Simulation summary

crystal; space group; method; remark; enthalpy of mixing ΔH_mix from the Immm end members CsNa2F3 and CsLi2F3 [meV/atom]
cesium sodium lithium fluoride Cs2NaLi3F6; C2, monoclinic; r2SCAN+D3(BJ)-ATM; doubtful: the cell and its end members may not have kept one structure; 3.682